| compound | space group | case | functional | specific surface energy [J m-2] |
|---|---|---|---|---|
| (311)-oriented NbRuB surface | Pmma | RuB termination above 2 B | r2SCAN | 2.8 |
| (111)-oriented cubic double perovskite strontium aluminum tantalate surface | - | half a plane of Al termination above SrO3 | r2SCAN | 1.9 |
| Dy2O2(CN2) | P-3m1 | (0001) slab, O termination above Dy | r2SCAN | 1.1 |
| (101)-oriented Sn2(BF4)F3 surface | Pnma | 2 F termination above B | r²SCAN+rVV10 | 0.2 |
| (105)-oriented Co2Pt3 surface | I4/mmm | Co2Pt3 termination above Co2Pt3 | r2SCAN | 1.8 |
| Mn2AlB2 | P4/mbm | (100) surface, ending in Mn over B | r2SCAN | 2.7 |
| (021)-oriented C14H18O12S2Zn surface | P-1 | H (out of C2HO3) termination above H (out of 3 H), O, 3 H, 2 H (out of 3 H), C2O3 (out of C2HO3) and C2HO | r²SCAN+rVV10 | 0.2 |
| PtSnO4 | I41md | (110) surface, ending in 2 O over PtSn | r2SCAN | 1.8 |
| (110)-oriented MgCu2 surface | Fd-3m | half a plane of Cu termination above MgCu | r2SCAN | 1.4 |
| (100)-oriented full-Heusler Ru2TiGe surface | - | half a plane of Ru termination above TiGe | r2SCAN | 2.9 |
| (110)-oriented Sr5Ge2P6 surface | Pbam | Sr termination above P, Sr and GeP | r²SCAN+rVV10 | 0.9 |
| (100)-oriented LaInF6 surface | Fm-3m | F termination above LaInF4 | r2SCAN | 0.6 |
| Sc2GeS | R-3m | (10-11) surface, ending in half a plane of S over Sc | r2SCAN | 1.3 |
| MgTa2O6 | P42/mnm | (101) surface, ending in O over half a plane of Mg and O | r2SCAN | 1.5 |
| (110)-oriented ullmannite-type PdSbS surface | - | S termination above Pd2SbS | r2SCAN | 0.7 |
| (10-11)-oriented AlB2-type titanium diboride surface | P6/mmm | B termination above Ti | r2SCAN | 3.2 |
| Tl2PtCl6 | Fm-3m | (110) surface, ending in 2 Cl over Tl2PtCl2 | r²SCAN+rVV10 | 0.2 |
| (010)-oriented GdNiGe3 surface | Cmmm | 2 Ge termination above Ni | r2SCAN | 1.6 |
| GeP3 | R-3m | (0001) surface, ending in Ge over 3 P | r2SCAN | 0.2 |
| (010)-oriented Ba3AlO4F surface | Pnma | Ba termination above O | r2SCAN | 0.6 |
| MnFeB2 | P21/m | (012) surface, ending in 2 B over MnFe | r2SCAN | 2.2 |
| TmOsB4 | Pbam | (041) surface, ending in 2 B over B | r2SCAN | 2.3 |
| W3B | Cmcm | (100) surface, ending in W3B over W3B | r2SCAN | 4.0 |
| (001)-oriented Sb2O(SO4)2 surface | P4_12_12 | O termination above SbO | r2SCAN | 0.1 |